We ran r2SCAN+rVV10 on the reaction C4H9S* + H2 → BuSH + H* at a full inhibitor layer of butanethiol (bound by BuSH + OH* → C4H9S* + H2O; 3.8 per nm²) on disordered RuO₂ layer on Ru(0001), with 3.8 OH per nm² (a model of ruthenium's native oxide) (1.57 nm² supercell) (remark: this method missed its lab check on layers' densities and losses; one patch of a glass that a learned potential made; other bonds change too) and found that its reaction energy from the separated reactants to the separated products is 1.58 eV.

When the reaction C8H11O3Si* + H* → C8H12O3Si at a full inhibitor layer of trimethoxy(phenyl)silane (bound by SiPh(OMe)3 + H* → SiC8H11O2* + CH4O; 1.8 per nm²) on amorphous Al2O3 with 7.2 OH per nm² (1.11 nm² cell) is calculated with rev-vdW-DF2//r2SCAN+rVV10 (remark: r2SCAN+rVV10 missed its lab check on layers' densities and losses; one patch of a glass that a learned potential made; the slab has a lower form), the activation barrier is 0.56 eV, the reaction energy with products adsorbed is 0.54 eV, the energy change of reaction, with the gaseous product released from the surface is 1.80 eV and the by-product desorption energy is 1.26 eV.

When MoF6 adsorbed on hexagonal La₂O₃(0001) surface with a hydroxyl density of 10.0 OH/nm² (1.20 nm² supercell) is calculated with transition-state theory on rev-vdW-DF2//r2SCAN+rVV10 (remark: not checked against measurements; includes a surface proton's move; the slab has a lower form; the surface has many forms, and lower ones may exist), the Arrhenius E_des for intact molecular desorption at 250 °C is 2.98 eV, the 150 °C rate constant for desorption as the intact molecule, as log10(k/s⁻¹) is -16.7, the 250 °C rate constant for desorption as the intact molecule, as log10(k/s⁻¹) is -9.9, the 350 °C rate constant for desorption as the intact molecule, as log10(k/s⁻¹) is -5.3 and the 450 °C rate constant for desorption as the intact molecule, as log10(k/s⁻¹) is -2.0.

When the reaction O-[C3H9Si]* + GaMe3 → O-GaMe2* + [C3H9Si]Me (GaMe3 = trimethylgallium) at a full inhibitor layer of (dimethylamino)trimethylsilane (bound by SiMe3(NMe2) + H* → SiC3H9* + C2H7N; 2.5 per nm²), less one molecule per cell, on amorphous HfO2 with 6.7 OH per nm² (1.19 nm² cell, gas at 10 Pa) is calculated with transition-state theory on optB88-vdW//r2SCAN+rVV10 (remark: not checked against measurements; one patch of a glass that a learned potential made; with estimated vibrations), the log10(k/s⁻¹) from the adsorbed state at 250 °C is -10.0.

We ran rev-vdW-DF2//r2SCAN+rVV10 on MoO2Cl2 adsorbed on a full inhibitor layer of hexanethiol (bound by HexSH → C6H13S* + ½ H2; 5.9 per nm²), less one molecule per cell, on clean Mo(110) (1.54 nm² supercell) (remark: not checked against measurements; it binds more strongly between the inhibitors; the adsorbed precursor is ionized, so this holds only at about one per cell; the reference layer relaxed to a lower form) and found that its adsorption energy for molecular (undissociated) adsorption, negative if favourable is -0.71 eV.

We ran transition-state theory on r2SCAN+rVV10 on the reaction [C7H6O]* + Ru(tmm)(CO)3 → [C7H6O]Ru(tmm)(CO)2* + CO (Ru(tmm)(CO)3 = tricarbonyl(trimethylenemethane)ruthenium) at a full inhibitor layer of benzaldehyde (bound by benzaldehyde → benzaldehyde*; 2.2 per nm²) on TiN(100) (clean surface) (10 Pa gas pressure, 1.78 nm² cell) (remark: not checked against measurements; a higher saddle may lie on the way; an unconfirmed saddle; its electronic state is in doubt; other bonds change too; with estimated vibrations) and found that its log10 kr (reverse reaction, kr in s⁻¹) at 250 °C is 7.8.

When the reaction PC4H11O3* + PC4H10O3* → P2C8H19O5* + H2O* at a full inhibitor layer of butylphosphonic acid (bound by BuPO3H2 → PC4H10O3* + ½ H2; 5.7 per nm²) on bare Ru(0001) (1.57 nm² cell) is calculated with transition-state theory on rev-vdW-DF2//r2SCAN+rVV10 (remark: r2SCAN+rVV10 missed its lab check on layers' densities and losses; a lower path may exist; faster ways of decomposing weren't searched; other bonds change too; the product can fall back, so it assumes a further step that takes 1 s; the products may lie far above their lowest places; with estimated vibrations), the log10 of the net rate per site in s⁻¹ at 150 °C, for this reaction in the absence of competing ones is -10.2, the log10 of the net rate per site in s⁻¹ at 250 °C, for this reaction in the absence of competing ones is -8.3, the log10 of the net rate per site in s⁻¹ at 350 °C, for this reaction in the absence of competing ones is -7.0 and the log10 of the net rate per site in s⁻¹ at 450 °C, for this reaction in the absence of competing ones is -6.0.

We ran transition-state theory on HSE06-D3(BJ)//r2SCAN+rVV10 on bis(ethylcyclopentadienyl)ruthenium adsorbed on a full inhibitor layer of octylphosphonic acid (bound by OctPO3H2 + OH* → PC8H18O3* + H2O; 4.1 per nm²) on a-SiO₂ (4.1 OH/nm²) (10 Pa gas pressure, 1.45 nm² cell) (remark: not checked against measurements; one patch of a glass that a learned potential made; the slab has a lower form; with estimated vibrations) and found that its log10(θ) at adsorption-desorption equilibrium for the intact molecule, 250 °C, reactions ignored is -9.0.

We ran transition-state theory on rev-vdW-DF2//r2SCAN+rVV10 on MoCl5 adsorbed on clean Cu(110) (10 Pa gas pressure, 1.08 nm² cell) (remark: this method missed its lab check on desorption) and found that its log10(θ) at adsorption-desorption equilibrium for the intact molecule, 250 °C, reactions ignored is 0.0.

When the reaction [C2H3O2]* + HfCl4 → Cl* + [C2H3O2]HfCl3* at a full inhibitor layer of acetic acid (bound by AcOH + OH* → C2H3O2* + H2O; 4.5 per nm²), less one molecule per cell, on monoclinic ZrO₂(1̄11), hydroxylated (4.5 bridging OH per nm²) (10 Pa gas pressure, 1.33 nm² cell) is calculated with transition-state theory on ωB97M-V//r2SCAN+rVV10 (remark: not checked against measurements; a higher saddle may lie on the way; an unconfirmed saddle; in the adsorbed product the ligand only bridges to the surface; the product can fall back, so it assumes a further step that takes 1 s; with estimated vibrations), the log10 of the net rate per site in s⁻¹ at 150 °C, for this reaction in the absence of competing ones is 3.3, the log10 of the net rate per site in s⁻¹ at 250 °C, for this reaction in the absence of competing ones is 2.7 and the log10 of the net rate per site in s⁻¹ at 350 °C, for this reaction in the absence of competing ones is 2.3.

We ran transition-state theory on HSE06-D3(BJ)//r2SCAN+rVV10 on the reaction Ru(EtCp)* + H2 → RuH* + EtCpH on Cu2O(100) with 5.6 bridging OH per nm² (a model of copper's native oxide), carrying the product of O-H* + Ru(EtCp)(NC4H4) → O-Ru(EtCp)* + pyrrole (10 Pa gas pressure, 1.43 nm² cell) (remark: not checked against measurements; a spin crossing wasn't calculated; the precursor's own reaction is doubtful; the product can fall back, so it assumes a further step that takes 1 s; with estimated vibrations) and found that its log10 of the net rate per site in s⁻¹ at 150 °C, for this reaction in the absence of competing ones is -17.7, its log10 of the net rate per site in s⁻¹ at 250 °C, for this reaction in the absence of competing ones is -16.5, its log10 of the net rate per site in s⁻¹ at 350 °C, for this reaction in the absence of competing ones is -15.6 and its log10 of the net rate per site in s⁻¹ at 450 °C, for this reaction in the absence of competing ones is -12.9.

We ran transition-state theory on r2SCAN+rVV10 on the reaction Mo(NtBu)2(NMe2)* + H2 → MoH(NtBu)(NHtBu)(NMe2)* on β-Si3N4(0001) with 6.0 OH and 6.0 NH per nm², carrying the product of O-H* + Mo(NtBu)2(NMe2)2 → O-Mo(NtBu)2(NMe2)* + HNMe2 (10 Pa gas pressure, 1.50 nm² cell) (remark: not checked against measurements; a lower path may exist; the precursor's own reaction is doubtful; the slab has a lower form; with estimated vibrations) and found that its log10(A / s⁻¹) for the reaction from the adsorbed state at 250 °C is 10.2 and its log10(k/s⁻¹) from the adsorbed state at 250 °C is -3.6.